DFT results

crystal	symmetry	method	result
Bi4Ge3O12	I-43d	HSE06+D3	bulk modulus 62 GPa
Dy4GaS9Sb	Aea2	revPBE+D3	energy of formation -1.71 eV/atom